Computed values

We ran r2SCAN on La₄Y₁₁S₂₂ (C2/m, No. 12) and found that its ⟨V_Bader⟩(La) is 20.9 Å³, its ⟨V_Bader⟩(Y) is 14.6 Å³ and its ⟨V_Bader⟩(S) is 29.8 Å³.
When K₂Fe(SeO₄)₂·2H₂O (P1̄, No. 2) is calculated with r2SCAN+U, the zz component of the Se electric-field-gradient tensor in its principal axis system is -2.75 ×10²¹ V/m² and the η_Q(Se) is 0.90.
We ran r2SCAN on Mg2Hf3Zr2 (Cmmm) and found that its formation energy from the elements is 0.1 eV atom⁻¹.
When Nb₁₀Si₃B₃ (Fmm2, No. 42) is calculated with r2SCAN, the Nb 4d electron count per atom (filled states) is 4.2, the Nb 4d-band center vs. E_F (occupied states) is -2.21 eV, the Si 3p electron count per atom (filled states) is 2.8, the Si 3p-band center vs. E_F (occupied states) is -3.33 eV, the B 2p electron count per atom (filled states) is 2.5 and the B 2p-band center vs. E_F (occupied states) is -3.08 eV.
We ran HSE06 on Gd3Os2O10 (P-1) and found that its calculated smallest direct band-gap energy E_g,dir is 0.37 eV.
When ScFe₂Ge₂ (I4/mmm, No. 139) is calculated with r2SCAN, the width of the photon-energy range with hyperbolic dispersion is 0.00 eV and the mean imaginary part of the interband dielectric function from 800 to 2500 nm is 31.
We ran r2SCAN shifted to the HSE06 gap on Tc(SeO3)2 (P21/c) and found that its refractive index extrapolated to infinite wavelength is 1.97, its ε_inf is 3.87, its 589 nm refractive index is 2.03, its long-wavelength Δn is 0.137, its birefringence Δn at 589 nm is 0.169 and its reciprocal dispersive power is 18.
We ran r2SCAN on the 119Sn Mössbauer spectrum of Nb12SnSb3 (Pmmm) and found that its δ(Sn) relative to CaSnO₃ or SnO₂ is 1.38 mm/s, its quadrupole splitting ΔE_Q of Sn is -0.06 mm/s, its zz component of the Sn electric-field-gradient tensor in its principal axis system is 0.68 ×10²¹ V/m² and its η_Q(Sn) is 0.51.